DFT results

At the DFT-r2SCAN level, a pair of substitutional cobalt (replacing aluminum) and interstitial oxygen atoms in Al (aluminium) (space group Fm-3m) (supercell of 108 sites, pair distance 3.37 Å, 2 shared host neighbours, O with 4 neighbouring Al) (remark: not checked against measurements; too high if the lone guest has a lower state with a moment; may not be converged with the k-mesh) shows a binding energy (positive if they attract) of 0.037 eV.

According to r2SCAN-D4//ωB97X-D3(BJ), the gas-phase dissociative electron attachment e⁻ + Pt(OAc)2 → Pt(OAc)⁻ (rearranged) + OAc (remark: not checked against measurements) has a thermochemical threshold energy at 0 K of 2.56 eV.

According to PBE0-D3(BJ), gaseous GeMe has a dipole moment of 0.81 D, a HOMO energy of -4.76 eV, a theoretical HOMO-LUMO gap of 2.12 eV, a zero-point energy of 88.9 kJ/mol, a standard entropy at 298 K of 256 J/(mol K) and a harmonic wavenumber of the strongest infrared band of 589 cm-1.

According to DFT-r2SCAN, shear displacement by [010] across the (101) plane in NiGe (nickel monogermanide) (space group Pnma) (glide-plane interlayer distance 1.47 Å, b the shortest and c the longest cell axis) (remark: not checked against measurements) has a unstable stacking fault energy (relaxed only along the normal) of 1259 mJ/m², a fraction of the slip at the energy's maximum (relaxed only along the normal) of 0.5 and a greatest restoring stress (relaxed only along the normal) of 10.96 GPa.

According to r2SCAN+rVV10, Mo(CO)6 adsorbed on a full inhibitor layer of methanesulfonic acid (bound by MeSO3H + OH* → CH3SO3* + H2O; 3.6 per nm²), less one molecule per cell, on non-crystalline Al2O3 with 7.2 surface OH groups per square nanometer (surface cell area 1.11 nm²) (remark: one patch of a glass that a learned potential made; the slab has a lower form) has a shortest distance from the molecule's O to the surface's Al of 2.96 Å, a height of the precursor's Mo above the undisturbed layer's top heavy atom of 0.6 Å and a net Bader charge of the adsorbed molecule of -0.03 e.

According to r2SCAN+rVV10, the band of the bend of GeH bonded to three Ge (2 modes per cell) at the reacting site before the step AsH3(g) + H* → AsH2* + H2(g) (at a surface Ge atom) on Ge(111)–H surface (1.2 nm² surface cell) has a harmonic wavenumber (intensity-weighted mean) of 571 cm-1 and a harmonic wavenumber with D in place of H of 407 cm-1.

According to optB88-vdW//rev-vdW-DF2, the reaction C6H6* + O* → cyclo[CCHCHCHCHCH]* + OH* on Ir(211) (remark: the same calculation in rev-vdW-DF2 missed its lab check) has an activation barrier from the separately adsorbed reactants of 1.86 eV.

At the PW6B95-D3(BJ)//ωB97X-D3(BJ) level, the reactant complex of the gas-phase protolysis WOCl4 + H2O2 → WO(OOH)Cl3 + HCl (singlet) (remark: not checked against measurements) shows an enthalpy at 298 K relative to the separated reactants of -54.5 kJ/mol.